{"formula": "orthorhombic ordered In0.375Ga0.25Al0.375N", "sg": "Cmm2, No. 35", "case": "neutral Ga vacancy (site 1 of 2), 32-atom cell", "xc": "HSE", "remark": "doubtful: a hybrid seldom loses a moment, so this one has probably kept a false state from its start", "calculated widest band gap in the vicinity of the Fermi level [eV]": 1.335, "calculated energy separation between the highest filled and lowest empty states [eV]": 0.000, "cell spin magnetic moment [μ_B]": 0.000, "largest atomic spin magnetic moment [μ_B]": 0.000}
{"formula": "In2CrTeO8", "sg": "Cmmm", "case": "(010) surface, 3.4 Å film", "xc": "r2SCAN+rVV10", "largest atomic spin magnetic moment [μ_B]": 1.895}
{"formula": "tetragonal Ti2RhSi2", "sg": "P4/mbm, No. 127", "case": "neutral Rh vacancy, 30-atom cell", "xc": "r²SCAN", "average nearest-neighbor outward relaxation at the defect site [Å]": -0.099, "maximum displacement of a host atom from its unrelaxed position [Å]": 0.101}
{"formula": "tetragonal ordered Mg0.25Cd0.25Zn0.5O", "sg": "I-4m2, No. 119", "xc": "MACE-MPA-0 (machine-learned potential)", "E_f [eV/atom]": -1.6}
{"formula": "LaSO", "sg": "Cmce", "case": "(110) surface, 10.7 Å film", "xc": "r²SCAN", "calculated lowest direct band-gap energy E_dir [eV]": 2.327}
{"formula": "orthorhombic MoPt2(001)", "sg": "Immm, No. 71", "case": "12.4 Å film", "xc": "r²SCAN", "⟨d_NN⟩ [Å]": 2.716, "extent of the slab's atomic coordinates along the surface normal [Å]": 10.91, "minimum nearest-neighbour distance [Å]": 2.694}
{"formula": "tetragonal Ti4TaN4", "sg": "I4/m, No. 87", "case": "neutral N vacancy, 36-atom cell, from the pure elements", "xc": "HSE", "remark": "doubtful: it includes the strain energy of another functional's geometry", "formation energy [eV]": 3.5}
{"formula": "monoclinic Ag2CdP2S6", "sg": "C2/c, No. 15", "case": "nanosheet, 2 layers", "xc": "r2SCAN+D3(BJ)", "cleavage energy E_cl [J/m2]": 0.4}